Simulation summary

Q: What does r2SCAN+rVV10 give for a surface Ru atom (bonded to H and 9 Ru, and to Al of the adsorbate; level with the adsorbate-free surface's top heavy atom) beside reacted AlHMe2 (split into CH4Al (on Ru) and CH3 (on Ru)) on bare Ru(0001) (coverage 0.99 per nm²) (remark: other products may be lower)?
A: The r(Ru-H) is 1.67 Å, the shortest Ru-Ru bond distance is 2.61 Å, the Ru-Ru bond length (max) is 2.81 Å and the distance from surface Ru to the bonded Al atom of the adsorbate is 2.51 Å.